Compound; Symmetry; Case; Functional; avg. NN distance rNN [angstrom]; Distance between the top and bottom atomic planes of the slab [angstrom]; Smallest interatomic separation [angstrom]
PtFe3(100); I4/mmm; 3.7 Å thin film; GGA-PBEsol; 2.484; 2.044; 2.435
Au2Al; Fm-3m; (110) surface, 8.5 Å film; r²SCAN; 2.577; 6.380; 2.547